DFT results

With DD-r2SCAN, we obtain for the Zr-As pair (Zr_Si–As_Si) in alpha-quartz SiO2 (net spin 1 μB at charge 0 and 0 μB at charge -1) (remark: one charge is never the lowest (negative U); such barriers missed their lab check, and real ones can be far lower) a classical capture barrier from the configuration-coordinate curves (electron capture at charge 0) of 1.07 eV, a Marcus capture barrier (electron capture at charge 0) of 0.97 eV and a Marcus capture barrier (hole capture at charge -1) of 1.21 eV.

Calculations on Y incorporated on the Si sublattice in 4H-SiC (on the quasi-cubic site of Si, net spin 0 μB at charge +1 and 1 μB at charge 0) with HSE06 (remark: the spin is unsure; may be a broken-symmetry spin state; the carrier changes its orbital on the way; from an extrapolated curve; such barriers missed their lab check, and real ones can be far lower) yield a classical capture barrier from the configuration-coordinate curves (hole capture at charge 0) of 0.02 eV.

Calculations on Se incorporated on the O sublattice in beta-Ga2O3 [C2/m] (on the O site with 4 Ga neighbours at a mean 2.01 Å, net spin 0 μB at charge +6 and 1 μB at charge +5) with HISS (remark: it has rearranged away from the named sites; one charge is never the lowest (negative U); an unsure charge correction; the carrier changes its orbital on the way; the host also self-traps holes; such barriers missed their lab check, and real ones can be far lower) yield a classical capture barrier from the configuration-coordinate curves (hole capture at charge +5) of 0.04 eV and a Marcus capture barrier (hole capture at charge +5) of 0.02 eV.

Calculations on Al on Zn's site next to interstitial O in InGaZnO4 [P2/m] (with its cations ordered, net spin 0 μB at charge +1 and 1 μB at charge 0, in a metastable form at charge +1) with HSE06 (remark: a lower electronic state was found; one charge is never the lowest (negative U); one vibration describes it poorly; such barriers missed their lab check, and real ones can be far lower) yield a classical capture barrier from the configuration-coordinate curves (hole capture at charge 0) of 0.09 eV.